DD-r2SCANH predicts that Sb substituting for Co in CuCoSnS4 (Imma) (1 in 4) (remark: doubtful: the moment doesn't fit the electron count, so bands are partly filled on this k-mesh) has a calculated gap between filled and empty levels of 0.000 eV, a net spin moment of the cell of 1.5 μB and a largest spin moment on one atom of 0.962 μB.
HSE06 predicts that a neutral missing Sn atom in SnSi3 (Cm) (40-atom cell) has a calculated gap between filled and empty levels of 0.000 eV.
HSE06 predicts that Au substituting for Ru (site 1 of 2) in PtRu2NiGe4 (Pm) (12.5% Au) (remark: doubtful: the moment doesn't fit the electron count, so bands are partly filled on this k-mesh) has a calculated gap between filled and empty levels of 0.000 eV, a net spin moment of the cell of 1.5 μB and a largest spin moment on one atom of 0.408 μB.
LDA+U predicts that Te substituting for S (site 1 of 8) in Cd3ZnS4 (Pm) (12.5% Te) has a calculated gap between filled and empty levels of 0.127 eV.
optB88-vdW gives Cd substituting for In in CuInTe2 (I-42d) (1 in 8) a calculated gap between filled and empty levels of 0.000 eV.
HSE06 gives Ga4B2As3Sb3 (P3m1) a calculated gap between filled and empty levels of 0.035 eV.
HSE06 predicts that Ni substituting for Si in BaSi2 (P4332) (1 in 16) (remark: doubtful: a missing or small moment may come from starting with too little spin, or none) has a calculated gap between filled and empty levels of 0.000 eV.
HSE06 predicts that Sb substituting for Ge (site 2 of 7) in Y4Ge7 (P21) (1 in 28) has a calculated gap between filled and empty levels of 0.000 eV.
HISS gives Ag3AsS4 (Pmn21) a calculated gap between filled and empty levels of 2.070 eV.
HSE06 gives a neutral missing F atom (next to 2 Cu) in CuHgF5 (P-1) (28-atom cell) a calculated gap between filled and empty levels of 0.935 eV, a net spin moment of the cell of 1 μB and a largest spin moment on one atom of 1.191 μB.
HISS predicts that Si substituting for Al in TiAl2Br8 (C2/c) (1 in 8) has a calculated gap between filled and empty levels of 2.347 eV, a net spin moment of the cell of 7 μB and a largest spin moment on one atom of 1.735 μB.
PBEsol gives Sb substituting for Se in TiSn3S6Se2 (C2) (1 in 4) a calculated gap between filled and empty levels of 0.000 eV.
PBEsol gives W substituting for Si in wurtzite-stannite MgCu2SiSe4 (12.5% W) a calculated gap between filled and empty levels of 0.261 eV.
rVV10 gives a neutral missing Te atom (site 3 of 7) in Ge2Sb4STe7 (Cm) (42-atom cell) a calculated gap between filled and empty levels of 0.000 eV.
PBEsol predicts that V substituting for Si in epsilon-FeSi (P213) (1 in 16) has a calculated gap between filled and empty levels of 0.000 eV.
DD-r2SCANH predicts that the neutral Cd self-interstitial in MgCdZn6O8 (Pm) (32-atom cell) has a calculated gap between filled and empty levels of 1.530 eV.